Simulation summary

| Crystal | Symmetry | Case | Theory | Remark | Energy of substitution [eV] |
|---|---|---|---|---|---|
| 4Hb-TaSe2 | #194 | I substitutional on Se (site 1 of 2), 1 of 24 replaced | PBE+D3(BJ) | - | 0.4 |
| ordered Cd0.5Hg0.5S | #160 | I substitutional on S (next to 1 Cd and 3 Hg), 1 of 14 replaced | PET-OMat-S (machine-learned potential) | - | 0.0 |
| TiSb2 | I4/mcm | Cd substituting for Sb, 1 in 16 | r2SCAN | - | 1.2 |
| BaMn2Sb2 | #139 | K substitutional on Ba, 1 of 5 replaced | PBEsol | - | 1.5 |
| Sr4As2O | #139 | Te substitutional on As, 1 of 10 replaced | PET-OMat-S (machine-learned potential) | - | -0.6 |
| Ti3Pd5 | #123 | In substitutional on Pd (next to 5 Pd and 5 Ti), 1 of 20 replaced | PBE | - | 0.4 |
| TiCoNiSi6 | #8 | Cu substitutional on Ni, 1 of 4 replaced | SevenNet-l3i5 (machine-learned potential) | - | 1.8 |
| HfZr4N5 | C2/m | C substituting for N (site 1 of 3), 1 in 15 | r2SCAN+rVV10 | doubtful: it includes the strain energy of another functional's geometry | 1.6 |
| Zr2AlN MAX phase | - | Ga substitutional on Al, 1 of 8 replaced | SevenNet-0 (machine-learned potential) | - | -0.2 |
| HfSiTe | - | Se substitutional on Te in a sheet, biaxially strained in plane by +0.5%, doped at 1 in 8 | PET-MAD-S 1.6 (machine-learned potential) | - | -0.9 |
| TiMoSi | #46 | Al substitutional on Si, 1 of 8 replaced | r2SCAN | - | 1.3 |
| YSc2Ga2N5 | #166 | Al substitutional on Ga, 1 of 6 replaced | PBE | doubtful: it includes the strain energy of another functional's geometry | -2.1 |